Q: What does ωB97X-D3(BJ) give for the encounter complex of TiI4 and CH3C(O)OH in the gas-phase protolysis yielding Ti(CH3C(O)O)I3 and HI (singlet)?
A: The Ti-I internuclear distance for the bond broken in going from reactants to products is 2.60 Å, the Mayer bond order for the titanium–iodine bond that undergoes cleavage in the reaction is 1.04, the H-O internuclear distance for the bond broken in going from reactants to products is 0.99 Å, the Mayer bond order for the hydrogen–oxygen bond that undergoes cleavage in the reaction is 0.87, the d(Ti–O) for the bond formed by the reaction is 2.10 Å and the Mayer bond order (MBO) of the Ti–O bond created during the reaction is 0.32.